Simulation summary

1. Si₃GeS₄ in Cm, no. 8: DFT (LDA) calculated E_gap 0.00 eV
2. CoRuP2 in P21/m, (001) surface, 5.8 Å film: PBEsol+DMFT calculated E_gap 0.00 eV
3. (110)-oriented Ga₃PAs₂ surface in C222₁, no. 20, slab thickness = 10.6 Å: hybrid DFT (HSE06) calculated E_gap 1.55 eV
4. Y₃MnAl₃SiGe in P6̄, no. 174: WC calculated E_gap 0.00 eV
5. Ca₈As₄BrClI₂ in P2/m, no. 10: PBE0-1/3 calculated E_gap 3.45 eV
6. La-Pd-Zn-Ga compound LaPdZnGa₂ in I4̄m2, no. 119, (100) surface plane, slab thickness = 4.3 Å: hybrid DFT (HSE06) calculated E_gap 0.00 eV
7. InGaS2 in Cm, sheet, 3 layers: mBEEF calculated E_gap 2.15 eV
8. delafossite YCuO2 in R-3m: DFT (r2SCAN) calculated E_gap 2.95 eV [lab value: YCuO2 (phase not stated): optical gap 3.5 eV]
9. Fe-Co-Ni compound Fe₂Co₃Ni₂, (100)-cut slab, thickness t ≈ 8 Å (ordered-cell indices), Ru substitution at the outermost Fe sites: HSEsol calculated E_gap 0.00 eV
10. aluminum indium antimonide (Al₅InSb₆) in P31m, no. 157: DFT (LDA) calculated E_gap 0.78 eV
11. Sc3PtZn3Si2 in P-62m, (10-10) surface, 22.5 Å film: DFT-PBEsol calculated E_gap 0.00 eV
12. Ta-Nb-Mo compound TaNb₆Mo₂ in C2/m, no. 12, (100) surface plane, slab thickness = 9.7 Å: MS1 calculated E_gap 0.00 eV